DFT results

When a Ni atom occupying a Pd lattice site (Ni_Pd) (site 2 of 3) in Pd4Y3 (space group R-3) (sublattice concentration 1/16) is calculated with DFT (PBEsol), the energy of substitution is 1.10 eV.
We ran DFT (PBE) on a vanadium atom occupying a W lattice site in C15 W2Hf (sublattice concentration 1/16) and found that its energy of substitution is 0.02 eV.
When a Mn atom occupying an Al lattice site (Mn_Al) in CsCl-type nickel monoaluminide (sublattice concentration 1/16) is calculated with MACE-MPA-0 (machine-learned potential), the energy of substitution is 1.03 eV.
When an As atom occupying a Ge lattice site (As_Ge) (next to 3 Ge and 1 Si) in Ge7Si5 (space group P1) (sublattice concentration 1/21) is calculated with DFT-LDA (remark: doubtful: it includes the strain energy of another functional's geometry), the energy of substitution is 0.61 eV.
When Bi substituting for Sn in MgCu4Sn (space group F-43m) (1 in 4) is calculated with LAK (remark: doubtful: it includes the strain energy of another functional's geometry), the energy of substitution is 0.79 eV.
When a W atom occupying a Mo lattice site (W_Mo) (site 2 of 2) in molybdenum mononitride (space group P63/mmc) (sublattice concentration 1/16) is calculated with DFT (PBE), the energy of substitution is 0.54 eV.
When a Ge atom occupying a Si lattice site (Ge_Si) (site 1 of 4) in Pt3TiSi4 (space group Pm) (sublattice concentration 1/16) is calculated with DFT (PBE), the energy of substitution is 0.28 eV.
We ran r2SCAN meta-GGA on a N atom occupying an O lattice site (N_O) (site 3 of 6) in ZnCuO2 (space group P3m1) (sublattice concentration 1/18) and found that its energy of substitution is 4.05 eV.
We ran PET-MAD-S 1.6 (machine-learned potential) on a P atom occupying a Se lattice site (P_Se) in Bi2Se (space group I41/amd) (sublattice concentration 1/8) and found that its energy of substitution is 1.06 eV.
When a Ge atom occupying a Sb lattice site (Ge_Sb) in MnCuSb (space group I-4m2) (sublattice concentration 1/8) is calculated with DFT (PBEsol), the energy of substitution is 0.07 eV.
When Bi substituting for Te (site 1 of 2) in Pt3Se4Te2 (space group P3m1) (1 in 8) is calculated with DFT (PBE) (remark: doubtful: it includes the strain energy of another functional's geometry), the energy of substitution is 0.26 eV.
When a Ge atom occupying a C lattice site (Ge_C) (next to 6 Ta) in TiTa2C3 (space group P-3m1) (sublattice concentration 1/12) is calculated with MACE-MPA-0 (machine-learned potential), the energy of substitution is 4.08 eV.